{"formula": "C8H4N8Tl2", "sg": "C2/c", "xc": "hybrid DFT (HSE06)", "theoretical band gap [eV]": 3.84}